DFT results

Within r²SCAN, Ag2RhF6 (#136) is found to have a density of 5.38 g/cm³. Within r²SCAN, Ag2RuF6 (#12) is found to have a density of 5.40 g/cm³. Sr2Pt3GeSi4 (#115) was studied in r²SCAN, where its density equals 8.43 g/cm³. Within r2SCAN+rVV10, CsGaBr4 (Pnma) is found to have a density of 3.94 g/cm³. SrZnMnSe3 (#63) was studied in r²SCAN (remark: elastically unstable), where its density equals 5.19 g/cm³. UCu2Si2 (#139) was studied in r²SCAN, where its density equals 8.83 g/cm³. BaSrMnWO6 (#216) was studied in r2SCAN+U, where its density equals 6.89 g/cm³. GaNb(PO4)2(SO4) (#9) was studied in r²SCAN, where its density equals 3.23 g/cm³. CuCoIrO6 (#159) was studied in r2SCAN+U, where its density equals 7.73 g/cm³ and its formation energy with spin-orbit coupling equals -0.813 eV/atom. NiAl6 (#63) was studied in r²SCAN, where its density equals 3.49 g/cm³. Sr2Pd3CuSn4 (P-4m2) was studied in r²SCAN, where its density equals 7.45 g/cm³. C21H30AgF6Sb (#146) was studied in r2SCAN+rVV10, where its density equals 2.04 g/cm³. BaAu2InSn (#129) was studied in r²SCAN, where its density equals 9.59 g/cm³. Sr2Ir3AgSb4 (#115) was studied in r²SCAN, where its density equals 9.74 g/cm³. NH4SbCl6 (#15) was studied in r2SCAN+rVV10, where its density equals 2.69 g/cm³. Within r²SCAN, ScZr9O20 (#1) is found to have a density of 5.81 g/cm³. Within r2SCAN+rVV10, CsCuCl3 (#12) is found to have a density of 3.85 g/cm³. Ca2Pt4P3 (#119) was studied in r²SCAN (remark: elastically unstable), where its density equals 9.86 g/cm³. Within r²SCAN, Yb3InC (Pm-3m) is found to have a density of 9.19 g/cm³. Within r²SCAN, Fe2ZnAl (#123) (remark: elastically unstable) is found to have a density of 6.66 g/cm³. BaPd2Sb2 (#139) was studied in r2SCAN+rVV10, where its density equals 8.02 g/cm³. Within r2SCAN+U, Sr2CoPtO6 (#2) is found to have a density of 7.19 g/cm³. SnF2 (#9) was studied in r2SCAN+rVV10 (remark: elastically unstable), where its density equals 5.08 g/cm³. As measured, SnF2 (monoclinic, C2/c) has a density of 4.85 g/cm³. Within r²SCAN, LaCu2AlS4 (I222) is found to have a density of 4.44 g/cm³.